First-principles data

Calculations on near-interface oxygen vacancy in a-Al2O3/a-In3GaZn2O8 (6.6 Å into the amorphous In3GaZn2O8 from interface 2, total charge 0, reaction: the O vacancy + H2 → 2 H on its cations) with HISS + transition-state theory with a kT/h prefactor (remark: one path at one site in one model; the H2 is bound to the site; an end point may not be fully relaxed; may include a change elsewhere in the stack; more than one step, with one saddle converged; not checked against measurements) yield a log10 of the zero-point-corrected reverse rate per second (at 125 °C) of -3.8 and a log10 of the zero-point-corrected reverse rate per second (at 400 °C) of 3.3.